DFT results

harmonic transition-state theory on r2SCAN+rVV10//rev-vdW-DF2 predicts that the dissociation of adsorbed CH3CH2C(O)CCHC into adsorbed CH3CHC(O)CCHC and H on Mo(110) (remark: the same calculation in rev-vdW-DF2 missed its lab check on barriers) has a base-10 logarithm of the forward reaction rate constant in s⁻¹ at 200 °C of 6.2, a base-10 logarithm of the forward reaction rate constant in s⁻¹ at 300 °C of 7.3, a base-10 logarithm of the forward reaction rate constant in s⁻¹ at 400 °C of 8.1 and a log10 of the reverse rate constant in s⁻¹ at 300 °C, per site at unit coverages of 4.8.
LAK on r2SCAN geometries gives a Zn atom (bonded to 3 O; 2.61 Å from the defect) at interstitial H (charge -1; as a hydroxyl; nearest metals In at 2.6 Å, Zn at 2.6 Å, In at 2.7 Å, Zn at 2.7 Å and In at 2.8 Å) in amorphous phase of In-Ga-Zn-O with 5:1:6 cation stoichiometry (remark: such values missed their lab check; a learned potential made the glass; the structure isn't a minimum in HSE06; it may ionize in a larger cell; metals trap two of the electrons, and in HSE06 such forms are almost never as stable as charge +1) a ⁶⁷Zn quadrupole coupling constant (C_Q) of 53.7 MHz.